Computed values

According to r2SCAN, Bi7Ru16NbO48 (#162) has a mass density of 7.32 g/cc, an energy above the convex hull of competing phases of 57 meV per atom and a cohesive energy per atom of 4.83 eV atom⁻¹.

According to r2SCAN+rVV10, Bi3PtO7 (#20) has a mass density of 10.08 g/cc, an energy above the convex hull of competing phases of 53 meV per atom, a cohesive energy per atom of 4.18 eV atom⁻¹ and a total DOS at the Fermi energy of 0.31 per eV per atom.

At the r2SCAN level, cubic CaZrO3 (#221) (ISPIN = 1) shows a mass density of 4.28 g/cc and a cohesive energy per atom of 6.66 eV atom⁻¹. As measured, CaZrO3 (perovskite type, Pnma) has a density of 4.621 g/cm³ (X-ray cell volume).

According to r2SCAN, Pd5Si (#12) has a mass density of 10.65 g/cc, an energy above the convex hull of competing phases of 9 meV per atom, a cohesive energy per atom of 4.60 eV atom⁻¹ and a total DOS at the Fermi energy of 0.47 per eV per atom. Experimentally, Pd5Si (monoclinic, P21) has a density of 10.76 g/cm³ (calculated from X-ray cell).